First-principles data

## clean GaAs (111)A substrate with the (2×2) surface structure, reaction Zn(CH3)2(g) → ZnCH3* + CH3* (dissociative adsorption; ZnCH3 goes to the As atom and CH3 to the Ga atom) at two bonded surface atoms (bare Ga and bare As), 1.66 nm² supercell
HSE06-D3(BJ)//r2SCAN+rVV10 results
remark: not checked against measurements
adsorption energy before reaction (negative if bound): -0.59 eV
reaction energy with the separated reactants as the zero of energy, to the product: -1.87 eV